Calculated properties

PdSiTe4 (C2/m) was studied in r²SCAN+rVV10, where its minimum Si–Te interatomic distance equals 2.66 Å and its minimum Pd–Te interatomic distance equals 2.69 Å.
Nb8PtS20 (C2/m) was studied in r²SCAN+rVV10, where its dNN(S–S) equals 2.06 Å, its minimum Pt–S interatomic distance equals 2.32 Å and its minimum Nb–S interatomic distance equals 2.45 Å.
Within DFT-r2SCAN, ZrY3O6 (R-3) is found to have a minimum Zr–O interatomic distance of 2.09 Å and a minimum Y–O interatomic distance of 2.23 Å.
hexagonal lanthanum oxysulfide was studied in DFT-r2SCAN, where its minimum La–O interatomic distance equals 2.42 Å and its minimum La–S interatomic distance equals 3.05 Å.
Within r²SCAN+rVV10, ScSr2O3I (P4/nmm) is found to have a minimum Sc–O interatomic distance of 1.96 Å, a minimum Sr–O interatomic distance of 2.39 Å and a minimum Sr–I interatomic distance of 3.34 Å.
Pr2O2Se (P-3m1) was studied in DFT-r2SCAN, where its minimum Pr–O interatomic distance equals 2.40 Å and its minimum Pr–Se interatomic distance equals 3.11 Å.
Within DFT-r2SCAN, IrPtNiO6 (P-31c) is found to have a minimum Ir–O interatomic distance of 1.94 Å, a minimum Pt–O interatomic distance of 1.99 Å and a minimum Ni–O interatomic distance of 2.06 Å.
Within DFT-r2SCAN, Bi2Ba5O10 (Cc) is found to have a minimum Bi–O interatomic distance of 2.05 Å and a minimum Ba–O interatomic distance of 2.50 Å.